{"formula": "tetragonal YBiO2Cl2", "sg": "P4mm, #99", "xc": "r²SCAN+rVV10", "mean atomic volume [Å3/atom]": 17.5}
{"formula": "SrCa2P2", "sg": "P-3m1", "xc": "HSEsol", "mean atomic volume [Å3/atom]": 27.9}
{"formula": "hexagonal BaPtP (barium platinum phosphide)", "sg": "P-6m2, #187", "xc": "r2SCAN meta-GGA", "shear elastic modulus [GPa]": 35, "Young's modulus E [GPa]": 92}
{"formula": "cubic Ti-Ir-Bi compound TiIrBi", "sg": "F-43m, #216", "xc": "HSE06 hybrid DFT", "calculated minimum direct energy gap [eV]": 1.38}
{"formula": "Fe2BeAl", "sg": "I4/mmm", "xc": "r2SCAN meta-GGA", "formation energy [eV per atom]": -0.16}
{"formula": "tetragonal BaCN2", "xc": "HSE06 hybrid DFT", "formation energy [eV per atom]": -0.80, "experiment": "BaCN2 (phase not stated): formation enthalpy = -63.6 kcal/mol (298 K)"}
{"formula": "trigonal K3Bi2Br9 (potassium bismuth bromide)", "sg": "P321, #150", "xc": "r²SCAN+rVV10", "ρ_calc [g/cm^3]": 4.02, "energy relative to competing phases [meV atom⁻¹]": 55, "cohesive energy per atom [eV per atom]": 2.82}
{"formula": "monoclinic Ca2CrSbO6", "sg": "P21/m, #11", "xc": "r²SCAN+U", "max. AM spin splitting [eV]": 0.05, "average AM spin splitting [eV]": 0.008, "energy of the lowest non-altermagnetic order relative to the lowest altermagnetic order [meV per magnetic atom]": 1.1}
{"formula": "orthorhombic GeF2", "sg": "P212121, #19", "xc": "HSE06 hybrid DFT", "calculated band-gap energy [eV]": 5.21}
{"formula": "K2S2O5", "sg": "P21/m", "xc": "HSE06 hybrid DFT", "calculated band-gap energy [eV]": 4.75}
{"formula": "MgPtH6", "sg": "R-3", "xc": "r2SCAN meta-GGA", "mean atomic volume [Å3/atom]": 8.6}
{"formula": "trigonal Li6SrON2", "sg": "P-3m1, #164", "xc": "r2SCAN meta-GGA", "calculated band-gap energy [eV]": 1.86}
{"formula": "monoclinic MgAlF5 (magnesium aluminum fluoride)", "sg": "Cm, #8", "xc": "HSE06 hybrid DFT", "formation energy [eV per atom]": -3.63}
{"formula": "cubic KPdCrF6 (potassium palladium chromium fluoride)", "sg": "F-43m, #216", "xc": "r²SCAN+U fit to orders, mean field", "Curie temperature TC in the mean-field approximation (energy-mapping method) [K]": 240}
{"formula": "cubic perovskite RbFeF3", "xc": "r2SCAN meta-GGA", "formation energy [eV per atom]": -2.67}
{"formula": "alpha-HfNI", "xc": "r²SCAN+D3", "formation energy [eV per atom]": -1.67}